First-principles data

Sn₃S₂I₂ [C2/m, monoclinic] / DFT (r2SCAN) / mean nearest-neighbour (NN) distance of tin for a coordination number of 3: 2.839 Å
Rh₃CoGa₂ [P3̄m1, trigonal] / hybrid DFT (HSE06) / enthalpy of formation: -0.83 eV/atom
BaGaBi [P3m1, trigonal] / PET-OMAD-S (machine-learned potential) / enthalpy of formation: -0.59 eV/atom
La₄TeSe₃At₄ [Cm, monoclinic] / rev-vdW-DF2 / enthalpy of formation: -1.72 eV/atom
Rb₄ClBr₃ [Pm3̄m, cubic], -2.4% uniaxial strain along [110] / DFT (r2SCAN) / lowest q = 0 optical phonon frequency ν_opt (minus sign if imaginary): 30.60 cm⁻¹
Ag₂B₂SeTe₃ [C2, monoclinic], +1.5% biaxial strain in the (001) plane / hybrid DFT (HSE06) / calculated band gap: 1.85 eV
KGaSnSeS₃ [P1, triclinic] / DFT-LDA / Debye temperature from elastic constants: 199.5 K
Mg₅ZnSSe₂Te₃ [Pm, monoclinic] / r²SCAN-L (remark: doubtful: it includes the strain energy of another functional's geometry) / mixing energy relative to Zn₆SSe₂Te₃ and Mg₆SSe₂Te₃ in the Pm structure: 17.23 meV atom⁻¹
K₃Ag₃Sb₂ [R3̄m, rhombohedral] / DFT (PBEsol) / calculated band gap: 1.11 eV
VMoP₂ [Imm2, orthorhombic] / DFT (r2SCAN) / enthalpy of formation: -0.80 eV/atom
rhombohedral LaAlO3 [R-3c], +2.4% biaxial strain in the (10-10) plane / B3LYP / calculated direct gap E_g,dir: 5.667 eV [lab value: unstrained LaAlO3 (perovskite, R-3c): band gap 5.6 eV]
LiScCu₄ [F4̄3m, cubic] / DFT (PBEsol) / enthalpy of formation: -0.17 eV/atom
TiPtNiZn [I4̄m2, tetragonal] / DFT (PBEsol) (remark: doubtful) / electrical resistivity at 300 K: 51.3 μΩ cm
GaO [Immm] / PBEsol+SOC / calculated band gap: 1.85 eV
Co₂RuSn [Fm3̄m, cubic] / r²SCAN+rVV10 / magnetic moment: 1.26 Bohr magnetons per atom
Ba₂Mg₂As₂O [I4/mmm, tetragonal] / MACE-MPA-0 (machine-learned potential) / volume: 23.9 Å^3/atom
Ti₃Cr₂ [R3̄m, rhombohedral], on the lattice of Ti3Mo2 / SevenNet-0 (machine-learned potential) (remark: without LO-TO splitting) / top zone-centre optical mode: 184 cm⁻¹
Ir₂B [Pnnm, orthorhombic] / DFT (PBEsol) / calculated band gap: 0.00 eV
CaZn₂Al₂Se₆ [P1, triclinic] / DFT (r2SCAN) / directionally averaged hole effective mass (harmonic mean): 1.143 m₀
Ga₂Al₄N₃As₃ [P3m1, trigonal] / PET-MAD-S 1.6 (machine-learned potential) / lowest q = 0 optical phonon frequency ν_opt (minus sign if imaginary): 47.77 cm⁻¹
CdHg2ZnTe4 [Amm2] / BEEF-vdW / compression modulus: 32 GPa
VCu [Cmmm, orthorhombic] / PET-OMAD-S (machine-learned potential) / enthalpy of formation: 0.18 eV/atom
HfSiC₂ [Pmc2₁, orthorhombic], -1.2% biaxial strain in the (001) plane / DFT (PBEsol) / volume: 12.4 Å^3/atom
Ta₃RhPt₂ [P4/mmm, tetragonal] / DFT (PBEsol) (remark: without LO-TO splitting) / top zone-centre optical mode: 210 cm⁻¹